## clean W(110), surface W atom (bonded to 10 W, and to C and Mo of the adsorbate; level with the adsorbate-free surface's top heavy atom; one of 3 alike) beside reacted Mo(CO)6 (split into C5MoO5 (on W) and CO (on W)), coverage = 0.88/nm2
RPBE ΔSCF on r2SCAN+rVV10 geometries results
remark: its lab check passed, but had no case like this; other products may be lower
core-level W 4f7/2 binding energy (from the Fermi level, calibrated to one measured line): 31.15 eV
core-level W 4f7/2 binding-energy shift (relative to the substrate's own line): -0.24 eV